Simulation summary

DFT (PBEsol) gives FeNi5O6 [C2/m] (remark: not the ground state; doubtful: it includes the strain energy of another functional's geometry) a formation energy per atom of -0.72 eV atom⁻¹.

MACE-MPA-0 (machine-learned potential) predicts that VZr$_{3}$Hf$_{2}$N$_{6}$ [C2, #5] has a lowest zone-center optical phonon frequency (negative if imaginary) of 53.53 1/cm.